At the rev-vdW-DF2 level, O* on Sc-terminated ScSi(010) (axes c < a < b, the most weakly bound atom of an adsorbed layer of 10.3 O atoms/nm² (6 per cell), with the others left on the surface, most stable site) (remark: metastable, as a structure with a displaced host atom lies lower) shows a vibrational frequency of O in the fixed host (lowest of three modes) of 187 cm⁻¹, a vibrational frequency of O in the fixed host (middle of three modes) of 494 cm⁻¹ and a vibrational frequency of O in the fixed host (highest of three modes) of 521 cm⁻¹.